{"compound": "MgLuScIn", "space_group": "F-43m, cubic", "method": "DFT-HSE06", "volume per atom [Å^3/atom]": 23.7}